{"formula": "BrKO2S", "sg": "Pmmn", "xc": "r²SCAN+rVV10", "nearest neighbours (S–O) [Å]": 1.47, "nearest neighbours (S–Br) [Å]": 2.84, "nearest neighbours (K–O) [Å]": 2.85}
{"formula": "Zr5Co4Pt", "sg": "P4/mmm", "xc": "DFT-r2SCAN", "formation energy [eV per atom]": -0.45}
{"formula": "I6Na2Pt", "sg": "R-3", "xc": "r²SCAN+rVV10", "nearest neighbours (Pt–I) [Å]": 2.70, "nearest neighbours (Na–I) [Å]": 3.16}
{"formula": "CoPt3", "sg": "Imm2", "xc": "DFT-r2SCAN", "states at Fermi level with spin-orbit coupling [per eV per atom]": 1.03, "cohesive energy with spin-orbit coupling [eV/atom]": 5.04}
{"formula": "K3Cu2CoF9", "sg": "P4/mmm", "xc": "r²SCAN+U", "magnetic moment [μB per atom]": 0.00}
{"formula": "Cl8Li2PaPu", "sg": "P-1", "xc": "r²SCAN+U", "sizes of spin moments (with spin-orbit coupling, Pa) [μB]": 1.15, "sizes of spin moments (with spin-orbit coupling, Pu) [μB]": 5.02, "net spin moment (with spin-orbit coupling) [μB per formula unit]": 6.77}
{"formula": "InNbO6Ra2", "sg": "Fm-3m", "xc": "DFT-r2SCAN", "electron density of states mass [m_e]": 5.4, "effective density of conduction states at 300 K [per cm³]": 3.1e+20, "distance to the next conduction band [eV]": 0.27, "hole mass [m_e]": 2.4, "hole density of states mass [m_e]": 10, "effective density of valence states at 300 K [per cm³]": 8.5e+20}
{"formula": "Eu2GeSe4", "sg": "P21/m", "xc": "r²SCAN+rVV10", "electrons per atom (filled shells, Se 4p)": 4.5, "band centre from the valence band top (filled shells, Se 4p) [eV]": -3.67}
{"formula": "Nb4CAs2", "sg": "Pbam", "xc": "DFT-r2SCAN", "computed band gap [eV]": 0.00}
{"formula": "Ce2I6Li", "sg": "P-1", "xc": "r²SCAN+rVV10", "computed least direct gap [eV]": 0.38, "computed band gap with spin-orbit coupling [eV]": 0.36}
{"formula": "La2Ni4Si3Zn", "sg": "P-4m2", "xc": "DFT-r2SCAN", "mean Bader charge (La) [e]": 1.52, "mean Bader charge (Ni) [e]": -0.59, "mean Bader charge (Zn) [e]": 0.07, "mean Bader charge (Si) [e]": -0.26}
{"formula": "Bi2NiO6Zr", "sg": "P21/c", "xc": "r²SCAN+U", "electrons per atom (filled shells, Bi 6s)": 1.8, "band centre from the valence band top (filled shells, Bi 6s) [eV]": -8.27, "electrons per atom (filled shells, Bi 6p)": 1.3, "band centre from the valence band top (filled shells, Bi 6p) [eV]": -3.97, "electrons per atom (filled shells, Ni 3d)": 8.2, "band centre from the valence band top (filled shells, Ni 3d) [eV]": -2.88}
{"formula": "CrCoIr2", "sg": "Cmcm", "xc": "DFT-r2SCAN", "mean Bader charge (Cr) [e]": 1.03, "mean Bader charge (Co) [e]": 0.36, "mean Bader charge (Ir) [e]": -0.70}
{"formula": "B2Li4N4Ra", "sg": "C2/c", "xc": "DFT-r2SCAN", "mean Bader basin volume (Li) [Å³]": 3.1, "mean Bader basin volume (Ra) [Å³]": 28.3, "mean Bader basin volume (B) [Å³]": 3.1, "mean Bader basin volume (N) [Å³]": 20.9}
{"formula": "AgScF4", "sg": "P21/c", "xc": "DFT-r2SCAN", "hole mass (at 11° from the normal to the ab plane) [m_e]": 3.6, "hole mass (along b) [m_e]": 3.8, "hole mass (at 11° from a) [m_e]": 7.0}
{"formula": "Ba2Ni2S5U", "sg": "C2/m", "xc": "DFT-r2SCAN", "nearest neighbours (Ni–S) [Å]": 2.27, "nearest neighbours (U–S) [Å]": 2.66, "nearest neighbours (Ba–S) [Å]": 3.08}
{"formula": "Sc6NiSi2", "sg": "P-62m", "xc": "DFT-r2SCAN", "wavelength (dip in reflectance) [nm]": 620, "reflectance (dip in reflectance) [%]": 38}
{"formula": "CrCuSe3Sr", "sg": "Cmcm", "xc": "DFT-r2SCAN", "quadrupole coupling size (Cu) [MHz]": 5.74, "highest NQR line (Cu) [MHz]": 2.87, "field gradient Vzz (Cr) [×10²¹ V/m²]": 0.88, "field gradient's asymmetry (Cr)": 0.69, "quadrupole coupling size (Cr) [MHz]": 3.18, "highest NQR line (Cr) [MHz]": 1.71}
{"formula": "Ag4Al2In", "sg": "P3m1", "xc": "DFT-r2SCAN", "colour CIELAB (L*)": 90, "colour CIELAB (a*)": -1, "colour CIELAB (b*)": -1, "colour CIELAB (C*)": 2}
{"formula": "Br7Mn2Rb3", "sg": "I4/mmm", "xc": "r²SCAN+U+rVV10", "elastic constant (C11) [GPa]": 45.7, "elastic constant (C12) [GPa]": 11.8, "elastic constant (C13) [GPa]": 14.3, "elastic constant (C33) [GPa]": 43.3, "elastic constant (C44) [GPa]": 5.7, "elastic constant (C66) [GPa]": 12.5}
{"formula": "La4IrPTe2", "sg": "P2/m", "xc": "r²SCAN+rVV10", "colour CIELAB (L*)": 67, "colour CIELAB (a*)": -4, "colour CIELAB (b*)": -1, "colour CIELAB (C*)": 5}
{"formula": "Mn2Rh3Zn", "sg": "Cmmm", "xc": "DFT-r2SCAN", "magnetic moment [μB per atom]": 0.00}
{"formula": "CsCuPaS4", "sg": "P21/m", "xc": "r²SCAN+rVV10", "permittivity at 633 nm (ε1)": 8.4, "permittivity at 633 nm (ε2)": 8.5}
{"formula": "BaCe2N5Np", "sg": "Immm", "xc": "DFT-r2SCAN", "electron density of states mass [m_e]": 22, "effective density of conduction states at 300 K [per cm³]": 2.6e+21, "distance to the next conduction band of its spin [eV]": 0.00, "hole density of states mass [m_e]": 24, "effective density of valence states at 300 K [per cm³]": 3e+21, "distance to the next valence band of its spin [eV]": 0.95}
{"formula": "MgRhZnZr", "sg": "F-43m", "xc": "DFT-r2SCAN", "remark": "metallic, and in good metals electrons carry most of the heat", "electronic thermal conductivity by Wiedemann Franz at 300 K [W/(m K)]": 21, "bulk over shear modulus": 2.76, "longitudinal sound speed [km/s]": 5.11, "transverse sound speed [km/s]": 2.53, "mean sound speed [km/s]": 2.84, "Debye temperature [K]": 330, "minimum lattice thermal conductivity [W/(m K)]": 0.86}
{"formula": "In4Ir2Sc5", "sg": "Pbam", "xc": "DFT-r2SCAN", "volume [Å³ per atom]": 20.5}
{"formula": "Ru2SnU2", "sg": "P4/mbm", "xc": "DFT-r2SCAN", "electrons per atom (filled shells, U 6d)": 2.8, "band centre from the Fermi level (filled shells, U 6d) [eV]": -2.84, "electrons per atom (filled shells, U 5f)": 2.9, "band centre from the Fermi level (filled shells, U 5f) [eV]": -0.96, "electrons per atom (filled shells, Ru 4d)": 7.2, "band centre from the Fermi level (filled shells, Ru 4d) [eV]": -2.52}
{"formula": "CaBi7Ti6O24", "sg": "P1", "xc": "DFT-r2SCAN", "energy above hull [meV/atom]": 15, "cohesive energy [eV/atom]": 5.39, "density [g/cm³]": 7.44, "formation energy with spin-orbit coupling [eV/atom]": -2.289}
{"formula": "PaPu3Se8Tl3", "sg": "R-3m", "xc": "r²SCAN+rVV10", "sizes of spin moments (with spin-orbit coupling, Pa) [μB]": 0.80, "sizes of spin moments (with spin-orbit coupling, Pu) [μB]": 4.67}
{"formula": "NOSc6Zn2", "sg": "Fm-3m", "xc": "DFT-r2SCAN", "shear modulus [GPa]": 88.4, "Young's modulus [GPa]": 209, "Poisson ratio": 0.18, "density [g/cm³]": 4.29, "hydrostatic bulk modulus [GPa]": 111, "universal anisotropy index": 0.00}
{"formula": "PtRb2S2", "sg": "Cmc21", "xc": "r²SCAN+rVV10", "cohesive energy with spin-orbit coupling [eV/atom]": 3.73}
{"formula": "InPd2Sn", "sg": "Imma", "xc": "DFT-r2SCAN", "reflectance (450 nm) [%]": 57, "reflectance (550 nm) [%]": 59, "reflectance (633 nm) [%]": 58, "reflectance (650 nm) [%]": 58}